tetragonal cobalt telluride Co8Te [I4/mmm]
functional: r²SCAN
total magnetic moment per atom: 1.5 μB/atom

maricite-type NaFePO4
functional: r²SCAN
total magnetic moment per atom: 0.0 μB/atom

Pb3Ta2Sb2O13 [Cm]
functional: r²SCAN
total magnetic moment per atom: 0.0 μB/atom

NaMoReO6 [F-43m]
functional: PBE
total magnetic moment per atom: 0.0 μB/atom

orthorhombic AlSbTe [Cmc2_1]
functional: r2SCANh
total magnetic moment per atom: 0.0 μB/atom

tetragonal calcium europium oxide Ca4EuO5 [I4/m]
functional: r²SCAN
total magnetic moment per atom: 0.7 μB/atom

cubic intermetallic FeNiSn [F-43m]
functional: r²SCAN
total magnetic moment per atom: 1.3 μB/atom

triclinic copper gold fluoride CuAuF5 [P-1]
functional: PBE
total magnetic moment per atom: 0.0 μB/atom

Ti4WSi3 [I4/mcm]
functional: PBE
total magnetic moment per atom: 0.0 μB/atom

orthorhombic rubidium phosphide RbP [P2_12_12_1]
functional: LAK
total magnetic moment per atom: 0.0 μB/atom

orthorhombic intermetallic ScMn2 [Cmcm]
functional: r²SCAN
total magnetic moment per atom: 0.0 μB/atom

cubic rubidium gold gallium chloride Rb2AuGaCl6 [Fm-3m]
functional: HSEsol
total magnetic moment per atom: 0.0 μB/atom

SmTaO4 [P2/c]
functional: r²SCAN
remark: 4f moments left out
total magnetic moment per atom: 0.0 μB/atom

monoclinic W9O24Cl5 [P2]
functional: r²SCAN
total magnetic moment per atom: 0.0 μB/atom

cubic intermetallic LuTl3 [Pm-3m]
functional: r²SCAN
total magnetic moment per atom: 0.0 μB/atom

orthorhombic sodium manganese osmium oxide Na3Mn2OsO6 [Fddd]
functional: r²SCAN
remark: the magnetic order is undecided
total magnetic moment per atom: 0.6 μB/atom